crystal & space group & expt. & method & remark & result \\
\hline
Tl$_{2}$Ge$_{2}$O$_{7}$ & P2$_{1}$/c & - & r2SCAN & - & net spin moment 0.00 Bohr magnetons per atom \\
Pbcn FeAl$_{3}$Si$_{2}$ (001)/I4/mmm Ba$_{2}$PbO$_{4}$ (001) & - & - & r2SCAN+rVV10 & - & shortest interfacial contact distance 1.70 angstrom; interface dipole barrier 2.44 eV \\
amorphous Be2Ta2O7 on GaN & - & - & r2SCAN with hybrid band edges & a learned potential made the glass; this method failed a lab check: barrier for electrons & electron tunneling barrier 1.56 eV \\
Fm$\bar{3}$m KF (100)/F$\bar{4}$3m AgI (110) & - & - & r2SCAN+rVV10 & - & W$_{sep}$ 0.170 J m-2; shortest interfacial contact distance 2.31 angstrom; interface dipole barrier -1.17 eV \\
P$\bar{6}$2m TaN (11$\bar{2}$0)/F$\bar{4}$3m AlSb (100) interface & - & - & r2SCAN+rVV10 with HSE06 band edges & this method failed a lab check: a barrier's change between two metals on one substrate & Schottky barrier Φ$_{n}$ 0.841 eV; Schottky barrier Φ$_{p}$ 0.713 eV \\
CdSe/ZnTe heterojunction, strained to GaSb (001) & - & the interface of CdSe with ZnTe (zincblende): valence band offset 0.64 eV (ZnTe's edge is the higher); the interface of ZnTe with CdSe (zincblende): conduction band offset 1.22 eV (in size, film, type II alignment, x-ray photoelectron spectroscopy) & HSE06 with spin–orbit coupling & - & band offset CBM(second layer) − CBM(first layer) 1.35 eV; band offset VBM(first layer) − VBM(second layer) -0.780 eV; theoretical E$_{g}$(first layer) 1.39 eV; theoretical E$_{g}$(second layer) 1.96 eV \\
P-3m1 Sc2C(0001) on Fm-3m MgO(100) & - & - & r2SCAN+rVV10 & - & shortest interfacial contact distance 2.43 angstrom; interface dipole barrier 3.51 eV \\
BaZnO$_{2}$ & P3$_{1}$21 & - & r2SCAN & - & ΔE$_{f}$ -2.26 eV per atom \\
In$_{x}$Ga$_{1-x}$As (x = 0.3125)/In$_{0.25}$Al$_{0.75}$As$_{0.25}$P$_{0.75}$ heterojunction, strained to In$_{0.25}$Ga$_{0.75}$As (001) & - & - & HSE06 with spin–orbit coupling & - & band offset CBM(second layer) − CBM(first layer) 0.371 eV; band offset VBM(first layer) − VBM(second layer) 0.617 eV; theoretical E$_{g}$(first layer) 0.809 eV; theoretical E$_{g}$(second layer) 1.80 eV \\
Th$_{4}$Cr$_{2}$Co$_{2}$Si$_{6}$CSe$_{2}$ & I4/mmm & - & r2SCAN & - & volume 18.1 Å³/atom \\
P4$_{2}$/mnm SnO$_{2}$ (100)/Pm$\bar{3}$m CsPbF$_{3}$ (100) heterojunction & - & - & r2SCAN+rVV10 with HSE06 band edges & - & band offset VBM(film) − VBM(substrate) -2.61 eV; band offset CBM(film) − CBM(substrate) -2.52 eV \\
In$_{0.375}$Ga$_{0.625}$As$_{0.625}$P$_{0.375}$/In$_{0.4375}$Al$_{0.3125}$Ga$_{0.25}$P heterojunction, strained to GaAs (001) & - & - & HSE06 with spin–orbit coupling & - & band offset CBM(second layer) − CBM(first layer) 0.310 eV; band offset VBM(first layer) − VBM(second layer) 0.584 eV; theoretical E$_{g}$(first layer) 1.25 eV; theoretical E$_{g}$(second layer) 2.15 eV \\
R$\bar{3}$m Bi (01$\bar{1}$2)/P4$_{2}$/mnm ZnSb$_{2}$O$_{6}$ (100) interface & - & - & r2SCAN+rVV10 with HSE06 band edges & this method failed a lab check: a barrier's change between two metals on one substrate & Schottky barrier Φ$_{n}$ -0.122 eV; Schottky barrier Φ$_{p}$ 2.93 eV \\
Pm$\bar{3}$m NdCd (110)/F$\bar{4}$3m BeTe (110) & - & - & r2SCAN+rVV10 & - & shortest interfacial contact distance 2.89 angstrom; interface dipole barrier -0.619 eV \\
Fm-3m Pt(111) on F-43m CdTe(111)B, fit 3 & - & - & r2SCAN+rVV10 & this method failed a lab check: work of separation & W$_{sep}$ 1.74 J m-2 \\
single-layer WSSe (Se side down) in contact with ZrN (100) & - & - & r2SCAN+rVV10 with HSE06 band edges & this method failed a lab check: a barrier's change between two contacts, against spectra & Schottky barrier Φ$_{n}$ 0.288 eV; Schottky barrier Φ$_{p}$ 1.64 eV \\
a-Al$_{0.9}$In$_{0.1}$O$_{1.5}$/4H-SiC & - & - & r2SCAN with hybrid band edges & a learned potential made the glass & hole tunneling barrier 3.10 eV \\
Fm$\bar{3}$m Pt (100)/P$\bar{6}$2m TaN (11$\bar{2}$0) & - & - & r2SCAN+rVV10 & - & shortest interfacial contact distance 2.00 angstrom \\
BiTeBr/PbFI bilayer & - & - & HSE06 with r2SCAN's spin-orbit shift & - & theoretical E$_{g}$(bottom layer) 2.77 eV; theoretical E$_{g}$(top layer) 1.41 eV \\
Fm$\bar{3}$m K$_{2}$SnCl$_{6}$ (111)/Immm Rb$_{2}$PtS$_{2}$ (011) heterojunction & - & - & r2SCAN+rVV10 with HSE06 band edges & - & band offset VBM(film) − VBM(substrate) -2.97 eV; band offset CBM(film) − CBM(substrate) -1.69 eV \\
Fm$\bar{3}$m Co$_{2}$FeAl (110)/Pnma CaSnO$_{3}$ (001) interface & - & - & r2SCAN+rVV10 with HSE06 band edges & this method failed a lab check: a barrier's change between two metals on one substrate & Schottky barrier Φ$_{n}$ 0.207 eV; Schottky barrier Φ$_{p}$ 4.00 eV \\
P6/mmm AlB$_{2}$ (0001)/P6$_{3}$/mmc Ti$_{3}$AlC$_{2}$ (0001) & - & - & r2SCAN+rVV10 & - & W$_{sep}$ 6.69 J m-2; shortest interfacial contact distance 2.47 angstrom; work function difference (film minus the substrate) 1.19 eV \\
C2/m TaSb$_{2}$ (001)/Pm$\bar{3}$m BaSnO$_{3}$ (110) & - & - & r2SCAN+rVV10 & this method failed a lab check: work of separation & W$_{sep}$ 3.14 J m-2 \\
P$\bar{3}$m1 TiSe$_{2}$ (0001)/P$\bar{3}$m1 MgI$_{2}$ (0001) & - & - & r2SCAN+rVV10 & this method failed a lab check: work of separation & W$_{sep}$ 0.209 J m-2 \\